Computed values

Sb4Te3 (No. 166)
functional: r2SCAN+rVV10
remark: doubtful: it includes the strain energy of another functional's geometry
ΔHf: -0.09 eV/atom

Sr2CN2H2 (No. 164)
functional: RPA@r2SCAN
ΔHf: -0.76 eV/atom

In6Ag2Ga (P-3m1)
functional: revTPSS
remark: doubtful: it includes the strain energy of another functional's geometry
ΔHf: 0.07 eV/atom

Pt9FeCr2 (No. 123)
functional: DFT (PBEsol)
ΔHf: -0.21 eV/atom

Mo4SeTe7 (No. 156)
functional: r2SCAN+rVV10
ΔHf: -0.35 eV/atom

Ba3S (No. 67)
functional: r2SCAN meta-GGA
ΔHf: -1.01 eV/atom

Zn3Sn3Se5Te (No. 156)
functional: DFT-LDA
remark: doubtful: it includes the strain energy of another functional's geometry
ΔHf: -0.36 eV/atom

AlGaPd2In4 (No. 187)
functional: mBEEF
remark: doubtful: it includes the strain energy of another functional's geometry
ΔHf: -0.27 eV/atom